Simulation summary

Task: estimate the ωB97M-V/SMD//B3LYP-D4 with no outer waters result for the aqueous conversion of [La(C6H5O2)(H2O)8]²⁺ (tricapped trigonal prismatic, singlet, ligand bound by 1 phenolic O, protonated at phenolic O) to [La(C6H5O2)(H2O)6]²⁺ (dodecahedral, singlet, ligand bound by 1 phenolic O and 1 phenolic OH, protonated at coordinated phenolic O) (balanced by liquid water; ligand, in any protonation state: catecholate) (remark: not checked against measurements).
Answer: standard Gibbs energy change at 25 °C -21.5 kJ/mol

Task: estimate the HSE06 result for a Ce dopant on a Ta site in ferroelectric LiTaO₃ (atoms exchanged with reservoirs of the pure elements) (remark: a hybrid suits this metal reservoir poorly; not checked against measurements).
Answer: formation energy with Fermi level in mid gap 0.58 eV, most stable charge with Fermi level in mid gap -1 e, formation energy with Fermi level at valence band top (charge +3) -1.49 eV, formation energy with Fermi level at valence band top (charge +1) 0.82 eV, formation energy with Fermi level at valence band top (charge -1) 3.29 eV and formation energy with Fermi level at valence band top (charge -2) 7.43 eV